First-principles data

Compound  System  Method  Remark  Result
(-111)-oriented monoclinic HfO2 after surface hydroxylation (2.3 × 10¹⁴ terminal and 2.3 × 10¹⁴ bridging OH groups/cm²)  C atom (bonded to 3 H and C) of intact adsorbed butanal, surface coverage 0.76 nm⁻²  HSE06 ΔSCF on r2SCAN+rVV10 geometries  its lab check passed, but had no case like this; a bond of the surface opens  E_B(C 1s) (adsorbate-free surface E_vac = 0, calibrated to one experimental line) 289.75 eV
amorphous SiO2 with a surface OH density of 4.1 nm⁻²  C atom (in C4H12N, which has no bond to the surface; bonded to 3 H and C; 2.0 Å below the adsorbate-free surface's top heavy atom) of reacted HNEt2 (turned into C4H12N (with H from the slab, with no bond to the surface)), surface coverage 0.69 nm⁻²  HSE06 ΔSCF on r2SCAN+rVV10 geometries  its lab check passed, but had no case like this; one small patch, and a learned potential made the glass; the surface is metastable, as it has a lower form; other products may be lower  E_B(C 1s) (adsorbate-free surface E_vac = 0, calibrated to one experimental line) 290.42 eV
gaseous 2-dimethylaminoethanol (Hdmae)  C atom (bonded to 2 H, N and C), isolated gas-phase molecule  HSE06 ΔSCF on r2SCAN+rVV10 geometries  -  C 1s core-electron binding energy (CEBE) relative to vacuum after calibration to a single measured line 291.44 eV; C 1s binding energy shift relative to C bonded to 4 H in gas-phase CH4 0.60 eV
bare NiAl(110) surface  C atom (bonded to O and Ni, and to Ni of the surface; one of 2 alike) of intact adsorbed Ni(CO)4, surface coverage 1.08 nm⁻²  PBEsol ΔSCF on r2SCAN+rVV10 geometries  its lab check passed, but had no case like this; partly dissociated, with a bond stretched by over 18%; at best metastable, as a reacted form is lower  C 1s binding energy (referenced to the Fermi level, calibrated to one measured line) 286.18 eV